At the PBE+D3(BJ) level, NbWS3Se (Cm) (remark: doubtful) shows a D(E) averaged from about 0.4 eV below to about 0.4 eV above E_F of 0.443 states/eV per atom.
At the DFT (PBEsol) level, a 2D sheet of NbWTe3S shows a D(E) averaged from about 0.4 eV below to about 0.4 eV above E_F of 0.712 states/eV per atom and a ΔE_mix vs. isostructural 2D W2Te3S and 2D Nb2Te3S of 22.65 meV per atom.
At the DFT (PBEsol) level, Bi substituting for Sb in Au5Sb (R32) (1 in 4) shows a D(E) averaged from about 0.4 eV below to about 0.4 eV above E_F of 0.287 states/eV per atom.
According to DFT (PBE), the point defect Sc_Zr in Zr2CSn MAX phase (P63/mmc, No. 194) (x_Sc = 25%) has a D(E) averaged from about 0.4 eV below to about 0.4 eV above E_F of 0.369 states/eV per atom.